Calculated properties

Ta substituting for Ti at the (113) twin boundary in C54 TiSi2, substituting on the most open Ti site, one solute atom per 0.72 nm², with a the shortest axis and c the longest; DFT (r2SCAN) (remark: not checked against measurements); segregation energy relative to a substitutional site in bulk TiSi$_2$ (negative = favorable segregation): 0.25 eV
Ni substituting for Ti at the coincidence interface of C54 TiSi$_2$(001) with Si-terminated 3C-SiC(111), interfacial area of 0.59 nm² per solute, 3:7 surface-cell matching, rotated 10.7°, strains of 1.6% and 1% applied to SiC, a the shortest and c the longest lattice axis; DFT (r2SCAN) (remark: not checked against measurements; an idealized interface, with no sites tried inside the SiC); energy of the solute at its most stable segregation site minus that on a substitutional site in bulk TiSi$_2$: -1.70 eV
W-for-Si substitutional defect at the coincidence heterointerface between C54 TiSi$_2$(001) and bcc Ta(110), 1 solute atom per 1.18 nm², 6:15 surface cell match, 10.7° rotation, Ta strained by 1.6% and 0.2%, a < b < c setting; DFT (r2SCAN) (remark: not checked against measurements; an idealized interface, with no sites tried inside the Ta); energy of the solute at its most stable segregation site minus that on a substitutional site in bulk TiSi$_2$: -2.18 eV